Computed values

compound; symmetry; system; functional; remark; result
YbCdSn; No. 189; tin-119 Mössbauer spectra; r²SCAN; -; mean isomer shift δ with respect to CaSnO₃ or SnO₂ 1.85 mm/s
Sr₃Fe₂WO₉; No. 12; -; r2SCAN+U; -; absolute value of the spin moment μ_S at the Fe site (SOC included) 3.89 μ_B
NdPt2; Fd-3m; -; r²SCAN; -; N(E_F) with SOC 0.26 per eV per atom
AcAlOsO6; P312; -; r²SCAN; -; average volume per atom 13.3 A^3/atom
Zr₃TiZn₈; No. 156; -; r²SCAN; -; m(Ti) 1.37 μ_B
YTi₃Bi₄; No. 69; -; r²SCAN; metallic, and in good metals electrons carry most of the heat; "ratio of bulk to shear moduli (K/G) 1.52; longitudinal sound velocity 3.92 km s⁻¹; transverse elastic wave velocity v_t 2.32 km s⁻¹; average sound velocity 2.57 km s⁻¹; Debye characteristic temperature 267 K; glass limit of κ_lat 0.58 W/mK"
Zr₄NiAg; No. 124; -; r²SCAN; -; "volume-normalized absorption cross section of a small nanosphere in water (400–700 nm) 17 μm²/μm³; volume-normalized absorption cross section of a small nanosphere in water (700–1350 nm) 3.9 μm²/μm³"
C₆H₆CeNO₈S; No. 2; -; r2SCAN+rVV10; -; "minimum H–O interatomic distance 0.98 Å; minimum H–C interatomic distance 1.08 Å; minimum C–O interatomic distance 1.25 Å; minimum N–O interatomic distance 1.31 Å; nearest-neighbour C–C distance 1.37 Å; minimum O–S interatomic distance 1.46 Å"
La3Ir2Sn4; C2/m; -; r²SCAN; -; "C11 102 GPa; C12 74.9 GPa; C13 36.5 GPa; C22 145 GPa; C23 44.5 GPa; C33 161 GPa"
RbKCdI₄; No. 11; -; r2SCAN+rVV10; -; calculated bandgap 3.29 eV
Ca₂MgAu₉Zn₂; No. 21; -; r²SCAN; -; "unscreened Drude plasma frequency ħω_p 4.99 eV; minimum Drude plasma frequency over polarization directions 4.85 eV; −ε_1/ε_2 at 633 nm 0.71; total solar absorptance of an opaque surface 31 %; daylight transmission at 10 nm thickness 25 %; width of the energy range where the principal components of Re ε differ in sign 0.00 eV"
HfRh₄Zn₂In; No. 123; -; r²SCAN; -; compression modulus 191 GPa
CoGe₄; No. 152; -; r²SCAN; -; "principal component of the electric field gradient at the cobalt site -1.67 ×10²¹ V/m²; Co quadrupolar asymmetry parameter η_Q 0.73; Co NQCC (absolute value) 16.9 MHz; Co NQR frequency ν_NQR (highest line) 3.43 MHz"
FrIrTeO6; Imma; -; r²SCAN; -; average volume per atom 14.7 A^3/atom
C₉H₁₀N₂O₅; No. 2; -; r2SCAN+rVV10; -; "average Bader volume of C 8.1 Å3; average Bader volume of H 4.3 Å3; average Bader volume of O 16.6 Å3; average Bader volume of N 15.1 Å3"
LiPaNpO₆; No. 163; -; r²SCAN; -; "electron DOS mass m_de 28 m_0; effective DOS N_c (T = 300 K) 3.8e+21 cm⁻³; E(next same-spin CB) − E(lowest CB) 0.00 eV; density-of-states mass m_d* for holes 41 m_0; effective density of states in the valence band at 300 K 6.5e+21 cm⁻³; energy separation to the next valence band of the same spin 0.21 eV"